Calculated properties

r2SCAN+rVV10 run on Mo(CO)6 on the clean wurtzite ZnO(10-10) surface, 0.75 intact molecules per nm² finished: substrate deformation energy E_def,sub = 1.39 eV, adsorbate deformation energy = 1.59 eV, interaction energy of the deformed adsorbate and surface = -4.51 eV, non-local dispersion part of the adsorption energy = -0.62 eV
r2SCAN+rVV10 run on α-cristobalite SiO2(101) surface with 4.9 single silanol groups/nm², reaction O-H* + POCl3 → O-POCl2* + HCl (first ligand exchange), 1.63 nm² supercell finished: vacuum-aligned highest occupied eigenvalue of the slab in the final state without any gas-phase product = -7.92 eV, E_LUMO − E_vac of the slab after reaction, with any gaseous byproduct removed = -2.11 eV, Δμz per cell (z outward, surface after the step minus surface before, any gaseous product removed) = 0.18 e Å
r2SCAN-D4/SMD//B3LYP-D4 run on the aqueous cleavage of the Si-O bond of Si(OH)3-OSi(CH3)3 (a cluster model of a silylated oxide or low-k film) by acid hydrolysis with H3O⁺, 3 further explicit waters, etchant at 1 mol/L, associative path (remark: this method missed its lab check; the change with temperature is unreliable; probably too high, as the hydronium must stay beside the bond) finished: common logarithm of the transition-state theory (TST) rate per bond per second in 1 molar etchant at 80 °C = -1.5, common logarithm of the transition-state theory (TST) rate per bond per second in 1 molar etchant at 160 °C = -0.9
HSE06 hybrid DFT run on interstitial hydrogen near the interfaces of a Hf0.5Zr0.5O2/SiO2 bilayer dielectric on Si(001), d = 1.3 Å into a-SiO2 from interface #1, Si(001) (upper face)/SiO2, CN = 1 (to Si) for q = +1, CN = 1 (to Si) for q = -1 (remark: one site in one model; its rebonding leaves an atom further out short of a bond) finished: total spin moment in charge state +1 = 0.00 μ_B, shortest bond distance from the H atom, to a neighbouring Si, charge state +1 = 1.474 angstrom, net atomic charge on the H atom from IAO population analysis, charge state +1 = -0.14 e
rev-vdW-DF2 run on bare WC(0001), ending in W, ordered monolayer of the phosphonic acid C6H7O3P (R-PO(OH)2 → RPO3H* + ½ H2, R = phenyl), 4.55 molecules per nm², 2 per cell (remark: this kind of calculation missed its lab check; such changes were mostly too negative) finished: work function shift relative to the uncoated surface = -2.93 eV
DFT (PBEsol) run on diffusion of Pt within the plane of the Σ3 (111)/[1-10] symmetric tilt GB of FCC Cu (remark: the same calculation in r2SCAN missed its lab check) finished: Q = E_f + Em along [1-10] (E_f = 0 if no defect must form) = 2.35 eV, Q = E_f + Em along [11-2] (E_f = 0 if no defect must form) = 2.35 eV, minimum activation energy over directions, referenced to bulk diffusion = -0.08 eV, ΔQ + E_seg for the direction of lowest activation energy, with ΔQ = Qgb − Q_bulk = -0.06 eV
HSE06 on r2SCAN geometries run on a-In-Ga-O (cation ratio In:Ga = 1:5), O atom (bonded to 3 Ga; 2.62 Å from the defect) at an O vacancy holding one H (charge -1; as H on metal; the missing O was bonded to 3 Ga; nearest metals Ga at 1.8 Å, Ga at 1.8 Å, Ga at 2.0 Å, Ga at 3.3 Å and Ga at 3.6 Å) (remark: such values missed their lab check; a learned potential made the glass; metals trap two of the electrons, and in HSE06 such forms are almost never as stable as charge +1) finished: ¹⁷O quadrupole coupling constant (C_Q) = 5.41 MHz
r2SCAN+rVV10 run on Sn3 cluster on freestanding monolayer MoS2 with one in 16 top S atoms missing, most stable 3D or vertical isomer finished: minimum intra-cluster Sn-Sn bond length = 2.77 angstrom, shortest distance to a surface S atom = 2.76 angstrom, net Bader charge of the cluster = 0.84 e, net Hirshfeld spin moment of the cluster = 1.3 μ_B, cluster–support adhesion energy, E_adh (gas-phase cluster fixed in the adsorbed geometry as reference, positive for binding) = 3.20 eV
ωB97M-V//r2SCAN+rVV10 run on surface-fluorinated α-Al2O3(0001), 10.2 F nm⁻², ligand transfer F* + BCl3 → Cl* + BFCl2, which hands Cl to a top Al atom (originally bonded to 2 O and 2 F), 1.37 nm² surface cell (remark: not checked against measurements; the starting site has a lower form) finished: energy of the most strongly bound state found relative to the separated reactants = -0.95 eV, reaction energy from the most strongly bound state found to the separated products = 0.51 eV
HSE06 hybrid DFT run on HfSiO4 [I41/amd], B on Si's site next to a vacancy of O, charge +2, spin 1/2, about Cs symmetry finished: net unpaired spin on all boron atoms combined = -0.02 electrons, net unpaired spin on all hafnium atoms combined = -0.01 electrons, net unpaired spin on all oxygen atoms combined = 1.03 electrons, net unpaired spin on all silicon atoms combined = 0.00 electrons
r2SCAN meta-GGA run on O vacancy near the amorphous SiO2/β-Ga2O3(-201) interface, 2-coordinated site (all Si) in amorphous SiO2, 1.3 Å away from interface 2 (remark: one site in one model; the same calculation in HSE06 missed its lab check) finished: (+2/0) charge-state transition level above the valence-band edge of β-Ga2O3 = 2.42 eV
harmonic transition-state theory on RPBE//rev-vdW-DF2 run on HI* dissociation into H* and I* on CH2CHCH2-covered Ru(0001) (CH2CHCH2 coverage 2.9 nm⁻²), surface cell area 1.02 nm² (remark: the reactant is unbound in this method, so this means little) finished: log10(kf/s⁻¹) at 200 °C = 13.0, log10(kf/s⁻¹) at 300 °C = 13.0, log10(kf/s⁻¹) at 400 °C = 13.0
DD-PBE0 on r2SCAN geometries run on an extra Mo atom in amorphous Hf2Si2O5N2, charge +4, Fermi level at mid-gap, mean over cells' lowest sites (remark: not checked against measurements; a learned potential made the glass) finished: solution energy relative to a free Mo atom = -2.45 eV
r2SCAN+rVV10 run on I-adsorbed InP(110) (θ = 5.4 I/nm², initially adsorbate-free surface), 1.47 nm² surface cell (remark: a rebuilt layer, which a real surface needn't reach) finished: Bader charge state (average net charge) of newly added I attached to 2 In = -0.40 e, mean I-In bond length for added I bonded to 2 In = 2.872 angstrom
r2SCAN+rVV10 run on a-InGaZnO4, reaction In-O + NH3 → In-NH2 + H-O of one molecule with one In-O bond, at one representative 2.14 Å In–O bond, attacked In coordinated by 6 O, leaving O by 1 Ga and 2 In at 120° and 131° to that bond (remark: this method missed its lab check on reaction energies; a learned potential made the glass; other bonds change too; the search is unsure in glasses with a metal) finished: E(product) − E(empty glass) − E(free molecule) = 1.33 eV
r2SCAN+rVV10 run on bilayer of GaSe-type GaInS2 (S-In-Ga-S from the bottom) on PtSe2 with its upper layer shifted 5/12 of the cell's long diagonal from AbC CbbC stacking, sites lettered bottom to top, anions in capitals, strained to a common lattice, AbC AccA at 1/3 (remark: not checked against measurements) finished: energy relative to AbC AccA stacking = 9.72 meV per unit cell, vdW gap d_vdW (atomic plane to atomic plane) = 3.145 angstrom, potential step (top vacuum minus bottom vacuum) = 479.3 mV